| Compound | Symmetry | Case | Theory | Result |
|---|---|---|---|---|
| Ti3Cu4 | I4/mmm, no. 139 | +1.5% uniaxial strain along [110] | r2SCAN meta-GGA | net magnetization 0.07 μB/atom |
| NaNbS2 | P-6m2, no. 187 | - | vdW-DF-cx | computed smallest direct gap 1.526 eV |
| HfTiNb2Si4 | Pmmm, no. 47 | - | MACE-MPA-0 (machine-learned potential) | formation enthalpy -0.42 eV atom⁻¹ |
| CdNiOS | P4/nmm, no. 129 | - | v2-sregTM | 589 nm reflectivity 30.89 %; index of refraction n for 589 nm light 2.033; Im(ñ) at 589 nm 1.603; index of refraction n for 193 nm light 1.843; Im(ñ) at 193 nm 1.482 |